Simulation summary

Crystal  Space group  Functional  Tc (μ* = 0.10, no 4f moments) [K]  Tc (μ* = 0.16, no 4f moments) [K]
hexagonal ZnPdSm  P-62m  DFT (r2SCAN)  3.5  1.8
cubic Rh3PrC  Pm-3m  DFT (r2SCAN)  0.00  0.00
hexagonal AlPdTb  P-62m  DFT (r2SCAN)  1.2  0.30
orthorhombic Pr3Li4Ge4  Immm  DFT (r2SCAN)  0.00  0.00
CrB-type PtNd  -  DFT (r2SCAN)  0.16  0.00
HoCoC2  Amm2  DFT (r2SCAN)  0.00  0.00
orthorhombic SnPtPr  Pnma  DFT (r2SCAN)  1.2  0.35
tetragonal Ni4DyAs2  P42/mnm  DFT (r2SCAN)  0.00  0.00
orthorhombic SnNiNd  Pnma  DFT (r2SCAN)  1.8  0.63
tetragonal CuTmAs2  P4/nmm  DFT (r2SCAN)  0.95  0.20
TbPdTl  P-62m  DFT (r2SCAN)  3.4  1.8
DyCoC2  Amm2  DFT (r2SCAN)  0.00  0.00
Er3Ni6Ga2  Im-3m  DFT (r2SCAN)  1.1  0.22